Simulation summary

## SrCa₃Mg₄Si₈O₂₄ (space group P2, #3), (011) facet
r²SCAN results
semilocal electron affinity: 1.73 eV
semilocal ionisation energy: 7.64 eV

## Ca₂ZrO₄ (space group Pbam, #55), (111) facet
r2SCAN+rVV10 results
semilocal electron affinity: 1.02 eV
semilocal ionisation energy: 5.36 eV

## Ga₄SnSb₂Te (space group I4̄2m, #121), (110) facet
r2SCAN+rVV10 results
semilocal electron affinity: 4.18 eV
semilocal ionisation energy: 4.64 eV

## sodium iron phosphate (space group Pnma, #62), (100) facet
r2SCAN+rVV10 results
remark: about 0.9 eV more on a face of like energy
semilocal electron affinity: 2.62 eV
semilocal ionisation energy: 3.78 eV

## MgHgZn₂Se₄ (space group I4̄2m, #121), (110) facet
r2SCAN+rVV10 results
semilocal electron affinity: 4.45 eV
semilocal ionisation energy: 5.99 eV

## W₃MoSe₈ (space group P6̄m2, #187), (0001) facet
r2SCAN+rVV10 results
semilocal electron affinity: 4.00 eV
semilocal ionisation energy: 5.07 eV

## Zn₂Sn₂As₃P (space group C2, #5), (111̄) facet
r2SCAN+rVV10 results
semilocal electron affinity: 4.51 eV
semilocal ionisation energy: 5.09 eV

## Pb₃WO₆ (space group P2₁/c, #14), (011) facet
r2SCAN+rVV10 results
semilocal electron affinity: 3.12 eV
semilocal ionisation energy: 5.70 eV

## paraelectric barium aluminate, (0001) facet
r2SCAN+rVV10 results
remark: from the mean of two faces 1.0 eV apart; about 0.4 eV more on a face of like energy
semilocal electron affinity: 1.46 eV
semilocal ionisation energy: 5.89 eV

## Y₆TeO₁₂ (space group R3̄, #148), (0001) facet
r²SCAN results
semilocal electron affinity: 2.82 eV
semilocal ionisation energy: 6.51 eV

## BiInSe (space group Pnma, #62), (001) facet
r2SCAN+rVV10 results
semilocal electron affinity: 4.54 eV
semilocal ionisation energy: 5.38 eV

## KZn(HPO4)(H2PO4)·H2O (space group P-1), (001) surface
r2SCAN+rVV10 results
remark: about 2.2 eV less on a face of like energy
semilocal electron affinity: 2.46 eV
semilocal ionisation energy: 7.67 eV

## ilmenite sodium antimonate, (0001) facet
r²SCAN results
semilocal electron affinity: 2.02 eV
semilocal ionisation energy: 5.70 eV

## Tl₂Hg₃Te₄ (space group C2/c, #15), (001) facet
r2SCAN+rVV10 results
semilocal electron affinity: 3.74 eV
semilocal ionisation energy: 4.70 eV

## ZnWO4 (space group P2/c), (010) surface
r2SCAN+rVV10 results
semilocal electron affinity: 4.11 eV
semilocal ionisation energy: 7.37 eV

## Cd₅Te₄S (space group R3m, #160), (112̄0) facet
r2SCAN+rVV10 results
semilocal electron affinity: 4.75 eV
semilocal ionisation energy: 5.45 eV

## weberite lead antimonate (space group Ima2, #46), (110) facet
r²SCAN results
semilocal electron affinity: 2.77 eV
semilocal ionisation energy: 5.25 eV

## InGaO₃ II, (101̄0) facet
r2SCAN+rVV10 results
semilocal electron affinity: 4.38 eV
semilocal ionisation energy: 6.61 eV

## InGaSe₂ (space group P3m1, #156), (0001) facet
r2SCAN+rVV10 results
remark: from the mean of two faces 0.5 eV apart
semilocal electron affinity: 4.47 eV
semilocal ionisation energy: 4.94 eV

## CuScSnS3 (space group Cmc21), (130) surface
r2SCAN+rVV10 results
remark: about 0.4 eV less on a face of like energy
semilocal electron affinity: 3.44 eV
semilocal ionisation energy: 4.53 eV

## Er₂CdS₄ spinel, (100) facet
r2SCAN+rVV10 results
remark: 4f levels left out
semilocal electron affinity: 4.46 eV
semilocal ionisation energy: 6.00 eV

## BiNiO(AsO₄) (space group P1̄, #2), (100) facet
r2SCAN+U+rVV10 results
semilocal electron affinity: 2.51 eV
semilocal ionisation energy: 6.05 eV

## Ga₂Ge₂O₇ (space group P2₁/c, #14), (100) facet
r2SCAN+rVV10 results
semilocal electron affinity: 5.67 eV
semilocal ionisation energy: 8.96 eV

## BaLa₇Mg₅Nb₃O₂₄ (space group P1, #1), (210) facet
r²SCAN results
semilocal electron affinity: 2.45 eV
semilocal ionisation energy: 6.21 eV